Simulation summary

[DFT (LDA)] cubic WSi₂ (tungsten disilicide) (space group Fm3̄m, no. 225) (remark: doubtful: it includes the strain energy of another functional's geometry): ΔE relative to the MoSi₂-type structure = 903.9 meV atom⁻¹